At the LDA level, SbNiS<sub>3</sub> (C2/m, No. 12) (under 3 GPa) shows a density of states within about 0.2 eV of the Fermi level of 0.452 states/eV per atom.
According to SevenNet-0 (machine-learned potential), NaCl (sodium chloride) has a bulk modulus of 26 GPa. Measurements on it find a bulk modulus of 24 GPa (NaCl structure, 298 K, adiabatic).
According to HSE06, AlBN<sub>2</sub> (P3m1, No. 156) (-3% isotropic strain within the (0001) plane) has a theoretical smallest direct gap of 6.478 eV.
According to r2SCAN, ordered ScIn<sub>0.5</sub>Ga<sub>0.5</sub>O<sub>3</sub> (Cm, No. 8) (+0.75% [010] uniaxial strain) has an electron effective mass of 0.46 electron masses.
At the PBEsol level, TiNbN<sub>2</sub> (titanium niobium nitride) (C2/m, No. 12) (-1.5% [010] uniaxial strain) shows a longest distance from N to its first shell of neighbours of 2.184 Å and a mean transverse strain of 0.449 %.
According to PBE+D3(BJ), Ge<sub>5</sub>SiP<sub>6</sub> (Cm, No. 8) (-1.2% [100] uniaxial strain) has an energy relative to the unstrained cell of 0.372 meV/atom and a uniaxial stress, positive in tension of -0.471 GPa.
At the PBEsol level, M'-YTaO4 (P2/c) (-3.6% biaxial strain in the (001) plane, other dimensions held) shows a hole mass (harmonic mean over directions) of 1.892 m_e and a mean in-plane stress, positive in tension of -15.74 GPa.
At the PBE level, ordered TiSi<sub>0.5</sub>Ge<sub>0.5</sub> (P2/m, No. 10) (-1.5% isotropic strain within the (001) plane) shows a lowest optical phonon at the zone centre (negative if imaginary) of 88.77 cm⁻¹.